Computed values

the reaction Rh(acac)(CO)2* → Rh(acac)(CO)* + CO* on Rh(211) precovered with 1.7 acac per nm², 1.78 nm² cell, acac: acetylacetonate / optB88-vdW//rev-vdW-DF2 (remark: the same calculation in rev-vdW-DF2 missed its lab check on clean surfaces' barriers; it binds differently on the clean surface) / TS energy shift, covered minus clean surface, gas-referenced: 1.26 eV
SiH2I2(ad) → SiH2I(ad) + I(ad) on Ni/Si-terminated NiSi(111) precovered with CO at 8.6 × 10¹⁴ cm⁻², 1.16 nm² cell / rev-vdW-DF2 (remark: the layer rearranges into a higher form than its reference, and a lower one may exist) / length of the breaking Si-I bond in the transition state: 2.81 Å / abs(ν_imag) at the TS, rigid slab: 221 cm^-1 / net Bader charge of the adsorbate at the transition state: 0.09 e / ZPE correction to Ea,fwd: -0.03 eV